First-principles data

monoclinic ordered Hf₀.₅Zr₀.₅Si in #11, (010)-oriented surface, 7.6 Å film by RPBE (remark: doubtful: it includes the strain energy of another functional's geometry) => γ_surf 1.66 J/m2
trigonal SnSi₅C₆ in #157, (101̄0)-oriented surface, 4.8 Å film by DFT (PBE) => γ_surf 2.54 J/m2
rhombohedral K₄HgP₂ in #166, (112̄0)-oriented surface, 5.6 Å film by PET-OMat-S (machine-learned potential) => γ_surf 0.21 J/m2
tetragonal Fe₄Co in #139, (001)-oriented surface, 21.4 Å film by AM05 (remark: doubtful: it includes the strain energy of another functional's geometry) => γ_surf 3.27 J/m2
orthorhombic In₃PSb₂ in #44, (010)-oriented surface, 13.4 Å film by PET-OMat-S (machine-learned potential) => γ_surf 0.34 J/m2
Ti2SiGe3 in C2, (100) surface, 6.4 Å film by r2SCAN meta-GGA (remark: doubtful: it includes the strain energy of another functional's geometry) => γ_surf 1.57 J/m2
corundum-type gallia, (0001)-oriented surface, 9.0 Å film by SevenNet-0 (machine-learned potential) => γ_surf 0.82 J/m2
monoclinic Li2ZrO3 in C2/c, (010) surface, 13.6 Å film by MACE-MPA-0+D3(BJ) (machine-learned potential) => γ_surf 2.54 J/m2
hexagonal ZrMoP in #189, (101̄0)-oriented surface, 11.9 Å film by DFT (PBE) (remark: doubtful: it includes the strain energy of another functional's geometry) => γ_surf 2.31 J/m2
orthorhombic Ti₂CoAuGe₂ in #31, (100)-oriented surface, 3.8 Å film by DFT (PBEsol) => γ_surf 1.64 J/m2
cassiterite (stannic oxide), (001)-oriented surface, 4.8 Å film by r2SCAN meta-GGA (remark: doubtful: it includes the strain energy of another functional's geometry) => γ_surf 2.32 J/m2
hexagonal Ga₃PAs₂ in #186, (101̄0)-oriented surface, 6.8 Å film by PBE+D3 (remark: doubtful: it includes the strain energy of another functional's geometry) => γ_surf 0.74 J/m2